{"formula": "ZrO2:Co (Pca2₁, 3.12% cation-site substitution, 1.56% of O sites vacant for charge balance)", "case": "relaxed lattice parameters and positions (zero stress), one Zr31CoO63 SQS, no configurational averaging", "xc": "HSE06", "remark": "not checked against measurements; the cell is held, and may deform if free", "⟨ε_∞⟩": 4.65}
{"formula": "wurtzite ZnO doped with 8.33% Ca on the cation sites", "case": "(0001) film, in-plane biaxial strain -3%, a single quasi-random Zn44Ca4O48 configuration", "xc": "r2SCAN+rVV10", "effective coordination of Zn atoms": 4.0, "average bond distance of Zn to its bonded neighbors [angstrom]": 1.954, "effective coordination of Ca atoms": 4.0, "average bond distance of Ca to its bonded neighbors [angstrom]": 2.177, "effective coordination of O atoms": 3.9, "average bond distance of O to its bonded neighbors [angstrom]": 1.962}
{"formula": "loss of one H atom from adsorbed CH2CHCH to the surface, forming CHCHCH* and H*, on Si-terminated TaSi2(10-12)", "xc": "rev-vdW-DF2", "remark": "not checked against measurements", "ΔE of reaction with adsorbates at infinite separation [eV]": -0.40}
{"formula": "slab model of the orthorhombic Pbcn ZrO2 (100) surface (free-standing, 8 cation layers)", "case": "indices based on a 5.0 × 5.6 × 5.2 Å unit cell, bare surfaces", "xc": "r2SCAN+rVV10", "remark": "the same calculation in HSE06 missed its lab check; the Pbcn crystal isn't quite a minimum; it may have no barrier to the lower form; only metastable; the k-mesh can miss a band edge", "ionisation energy I from bulk E_v (mean of top and bottom faces) [eV]": 8.04}
{"formula": "K2SrIn7", "sg": "Cmcm", "case": "r2SCAN-relaxed structure, a < b < c", "xc": "r2SCAN + SOC", "ballistic conductance per unit area across the (001) plane [×10¹⁵ S/m²]": 0.129, "ballistic conductance per unit area across the (100) plane [×10¹⁵ S/m²]": 0.189, "ballistic conductance per unit area across the (010) plane [×10¹⁵ S/m²]": 0.155, "ballistic conductance per unit area across the (110) plane [×10¹⁵ S/m²]": 0.184, "ballistic conductance per unit area across the (101) plane [×10¹⁵ S/m²]": 0.189, "ballistic conductance per unit area across the (011) plane [×10¹⁵ S/m²]": 0.159}
{"formula": "wurtzite AlN doped with 41.7% Sc on the cation sites", "case": "(0001) layer, -2% biaxial strain, one quasi-random Al28Sc20N48 structure, lowest polarization-inversion path found with no constraint on the path, 48 formula units", "xc": "r2SCAN+rVV10", "remark": "not checked against measurements", "energy barrier for polarization reversal [meV per formula unit]": 68.3}
{"formula": "(Li, Si)-codoped w-AlN with Li on 4.17% and Si on 8.33% of cation sites", "case": "unstressed single-domain crystal, disorder represented by a single Al42Si4Li2N48 quasirandom cell", "xc": "r2SCAN+rVV10", "remark": "not checked against measurements", "elastic stiffness coefficient c11 (Voigt notation) [GPa]": 394, "elastic stiffness coefficient c12 (Voigt notation) [GPa]": 133, "elastic stiffness coefficient c13 (Voigt notation) [GPa]": 104, "elastic stiffness coefficient c33 (Voigt notation) [GPa]": 375, "elastic stiffness coefficient c44 (Voigt notation) [GPa]": 121}
{"formula": "bixbyite In2O3", "sg": "Ia-3", "case": "interstitial N, charge 0, spin 1/2, about C1 symmetry, nucleus: In with 6 O at 2.12 to 2.34 Å and 1 N at 2.13 Å, 2.13 Å from the atom with the most spin", "xc": "r2SCAN on HSE06 geometries", "remark": "the isotropic part lacks core polarization", "isotropic part of the ¹¹⁵In hyperfine interaction [MHz]": -93.3, "anisotropic ¹¹⁵In hyperfine interaction constant b (A∥ = a + 2b) [MHz]": -1.72}
{"formula": "single Pb atom on free-standing monolayer 1H-WSe2 with a single W vacancy", "xc": "r2SCAN+rVV10", "remark": "this method missed its lab check", "E_sheet + E_free atom − E_sheet+atom at the most stable site [eV]": 3.39, "energy at the top of the pass-through barrier, relative to the atom far from the sheet [eV]": -1.87, "energy of the Pb atom at its global minimum site, bulk Pb as reference [eV]": -0.29, "transition-state energy of through-layer migration, bulk lead as reference [eV]": 1.23, "most favourable site energy, adatom on the perfect sheet taken as zero [eV]": -2.47, "saddle-point energy for permeation through the sheet, relative to an adatom on the pristine sheet [eV]": -0.95}
{"formula": "(Zn, Hf)-codoped w-GaN with Zn on 8.33% and Hf on 8.33% of cation sites", "case": "unstressed single-domain crystal, disorder represented by a single Ga40Zn4Hf4N48 quasirandom cell", "xc": "r2SCAN", "remark": "not checked against measurements", "e33 [C/m²]": 1.11, "e31 [C/m²]": -0.47, "e15 [C/m²]": -0.26, "e31,f [C/m²]": -0.82}
{"formula": "WCl6 on an a-SiO2 surface with an OH density of 4.1 nm⁻²", "case": "0.69 intact molecules per nm²", "xc": "r2SCAN+rVV10", "remark": "one small patch, and a learned potential made the glass; the surface is metastable, as it has a lower form", "shortest donor-H-to-acceptor distance in O-H···Cl hydrogen bonds from the surface [angstrom]": 2.22, "largest change in W-Cl bond length on adsorption [angstrom]": 0.105}
{"formula": "cleavage of the WSF2–F bond in gas-phase WSF3", "xc": "PBE0-D3(BJ)//ωB97X-D3(BJ)", "remark": "not checked against measurements", "bond dissociation energy D_0 [eV]": 4.92}
{"formula": "rhombohedral (R3m) InGaZnO4 in which 6.25% of the Zn is replaced by Ge ([Ge] = 7.7×10²⁰ cm⁻³)", "case": "crystalline, Ga and Zn in distinct layers, ordered neutral dopants, lattice constants fixed at pristine r2SCAN values, SOC neglected", "xc": "r2SCAN", "remark": "not checked against measurements", "doped-to-undoped band velocity ratio at the Fermi surface, corrected for supercell band folding": 1, "spectral weight of the unfolded band at the Fermi surface [%]": 96, "projection of the band onto Ge atoms at the Fermi surface [%]": 1.1, "contribution of the replaced host atom to the band at the Fermi surface before doping [%]": 0.5}
{"formula": "gas-phase ion-pair formation e⁻ + AlMe2(OiPr) → AlMe(OiPr)⁺ + CH3⁻ + e⁻", "xc": "ωB97M-V//ωB97X-D3(BJ)", "remark": "not checked against measurements", "thermochemical threshold at 0 K [eV]": 9.71}
{"formula": "H(ads) on bare Ti(0001), atomic adsorption", "case": "areal density of adsorbates: 0.84 nm⁻²", "xc": "rev-vdW-DF2", "remark": "the program warned about an electronic state", "minimum H-Ti distance between adsorbate H and surface Ti [angstrom]": 1.98}
{"formula": "In-Ga-Zn oxide (amorphous, 5:1:3 metal atomic ratio)", "case": "O atom (of those within 4 Å) whose 1s level changes most at an O vacancy (charge 0)", "xc": "r2SCAN with half a core hole", "remark": "such values missed their lab check; a learned potential made the glass; some sites may ionize in a larger cell; some sites aren't minima in HSE06", "defect-induced shift of the O K-edge XANES centroid for the same atom (mean of 15 sites) [eV]": -0.13, "ΔE_centroid (O K-edge XAS, same atom with defect minus without, min over 15 sites) [eV]": -0.54, "O K-edge XANES centroid shift vs. the same atom without the defect (max of 15 sites) [eV]": 0.07, "standard deviation (1σ) of the O K-edge absorption centroid shift over 15 sites [eV]": 0.21}
{"formula": "vapor-phase oxidative addition reaction between Ir(acac)(CO) and HCl yielding IrH(acac)Cl(CO)", "case": "acac: acetylacetonate", "xc": "ωB97X-D3(BJ)", "Hirshfeld (stockholder) charge of iridium in the product [e]": 0.27}
{"formula": "tetragonal (P4mm) KNbO3(001) sandwiched between short-circuited Ag(001) electrodes", "case": "17 cation planes thick, ending in KO, fcc Ag strained to fit the film, abrupt single-domain model", "xc": "LDA on r2SCAN+rVV10 geometries", "remark": "not checked against measurements; sensitive to the k-mesh; carriers spilled into the film in r2SCAN+rVV10, so barriers and fields reflect a pinned band edge, not the interface", "out-of-plane electric field E_film (negative if opposed to the polarization P) [MV/cm]": -2.0}
{"formula": "interstitial H in amorphous In-Ga-O with an In/Ga atomic ratio of 1/1", "case": "site-averaged", "xc": "DD-PBE0", "remark": "a learned potential made the glass; not checked against measurements; some of its traps are shallow in r2SCAN, and may ionise in a larger cell", "(+/−) CTL below the CBM [eV]": -0.36, "depth of the ε(+1/-1) transition level below the CBM, after any downhill hop at each charge [eV]": -0.36}
{"formula": "CH3C(CH2)CH3* → CH3C(CH2)CH2* + H* on the Al-terminated θ-CuAl2(001) surface", "xc": "harmonic transition-state theory on optB88-vdW//rev-vdW-DF2", "remark": "the same calculation in rev-vdW-DF2 missed its lab check on barriers", "log10 k_f(200 °C) in s⁻¹": 2.6, "log10 k_f(300 °C) in s⁻¹": 4.6, "log10 k_f(400 °C) in s⁻¹": 6.0, "log10 of the reverse rate constant in s⁻¹ at 300 °C, per site at unit coverages": 4.5, "common logarithm of the reaction probability per molecule striking the surface from the gas at 300 °C": -4.1}
{"formula": "decomposition of surface-bound SiF3N(CH3)2 to surface-bound N(CH3)2 and SiF3 on silicon-terminated Mo3Si(110)", "xc": "harmonic transition-state theory on RPBE//rev-vdW-DF2", "remark": "DFT didn't follow the whole path; the reactant is unbound in this method, so this means little", "log10 k_f(200 °C) in s⁻¹": 5.3, "log10 k_f(300 °C) in s⁻¹": 6.3, "log10 k_f(400 °C) in s⁻¹": 7.0}
{"formula": "CH2NH adsorbed on the Al-terminated (110) surface of γ-TiAl", "xc": "r2SCAN+rVV10//rev-vdW-DF2", "remark": "the same calculation in rev-vdW-DF2 missed its lab check; the slab's lower magnetic state isn't used", "chemisorption or physisorption energy (negative if bound) [eV]": -1.77, "ΔE_form with CH4, NH3 and H2 gases as the energy reference [eV]": 0.92}
{"formula": "amorphous InGaZnO4 generated with a cooling rate of 270 K/ps", "case": "Zn atom (bonded to 3 O; to 4 O without the defect; 1.91 Å from the defect) at an O vacancy holding one H (charge +1; as H on metal; the missing O was bonded to 1 In and 3 Zn; nearest metals Zn at 1.9 Å, Zn at 2.3 Å, In at 2.6 Å, Zn at 2.9 Å and Ga at 3.2 Å)", "xc": "r2SCAN", "remark": "such values missed their lab check; a learned potential made the glass; includes a lasting rearrangement of the glass", "QCC C_Q for Zn-67 [MHz]": 50.4, "EFG asymmetry parameter η": 0.34}
{"formula": "O at the Σ11 (113)[1-10] symmetric tilt grain boundary of fcc Al", "case": "solute concentration at the boundary of 1 atom/0.93 nm²", "xc": "r2SCAN", "remark": "this method missed its lab check", "solute binding energy at the most stable site relative to an interstitial site in bulk Al, negative if bound [eV]": -0.11}